Simulation summary

HSE12 run on Y₃AsS₂(112̄0) surface (P3̄m1, #164), 5.9 Å film finished: calculated electronic band gap = 0.0 eV
DFT (PBEsol) run on CeGa₂(112̄0) surface (P6/mmm, #191), 6.3 Å film finished: calculated electronic band gap = 0.0 eV; vs experiment: bulk CeGa2 (AlB2 type, P6/mmm): band gap = 0 eV (a metal, no gap)
DFT (PBEsol) run on YScPd2 (Fm-3m) (remark: without LO-TO splitting) finished: highest phonon wavenumber at q = 0 (without LO–TO splitting) = 206 cm-1
MACE-MPA-0 (machine-learned potential) run on BaPd3O4 (Pm-3n) finished: mean atomic volume = 14 Å³/atom
DFT (PBEsol) run on U2N3 (P-3m1), (0001) surface, 17.0 Å film finished: vacuum work function = 4.0 eV
r2SCAN meta-GGA run on Pb₃CdS₄ (Imm2, #44) finished: calculated maximum gap around the Fermi energy = 1.216 eV, calculated energy gap between occupied and unoccupied states = 1.216 eV
r2SCAN meta-GGA run on Ga₂AsSb (Pmn2₁, #31), substitutional aluminum impurity at the gallium site (AlGa) (site 3 of 4), 1 in 16 finished: substitutional energy = -0.2 eV
r²SCAN+rVV10 run on zinc-blende SiGe (F-43m), Se substituting for Si, 1 in 27 finished: calculated energy gap between occupied and unoccupied states = 0.000 eV
vdW-DF2 run on Ti₅Nb (P2/m, #10) finished: mean atomic volume = 18 Å³/atom
HSE06 hybrid DFT run on Na₄TlI₅(010) surface (Immm, #71), 6.6 Å film finished: mean nearest-neighbour distance = 3.174 Å, slab thickness d between the centres of the outermost atoms = 4.312 Å, closest atom–atom distance = 3.117 Å
HSE06 hybrid DFT run on K2NaNbO4 (I-4), (100) surface, 14.3 Å film finished: calculated electronic band gap = 4.7 eV
r²SCAN+SOC run on SrZn11 (I41/amd), Hg substituting for Zn (site 1 of 3), 1 in 22 (remark: doubtful: it includes the strain energy of another functional's geometry) finished: substitutional energy = 0.1 eV
r²SCAN+D3(BJ) run on SiO₂ (C2/c, #15), substitutional copper impurity at the silicon site (CuSi) (site 1 of 2), 1 in 12 finished: total spin magnetic moment of the cell = 3 μ_B, largest single-site spin moment (m_max) = 1.140 μ_B
r2SCAN meta-GGA run on BaCa₂Ni₃Sn₃Ge₆ (Fmm2, #42) finished: N(E) within ~0.4 eV of E_F = 0.374 states/eV per atom, energy of mixing ΔE_mix (reference states: BaNiSnGe₂ and CaNiSnGe₂, both in space group I4mm) = 5.758 meV per atom
HSEsol run on WMoS₂Se₂ (C2/m, #12), sheet, 1 layer (remark: doubtful) finished: electron affinity (EA) = 3.4 eV
BEEF-vdW run on Zr3In (I4/mmm), neutral In-on-Zr antisite (site 1 of 2), 36-atom cell finished: N(E) within ~0.4 eV of E_F = 0.982 states/eV per atom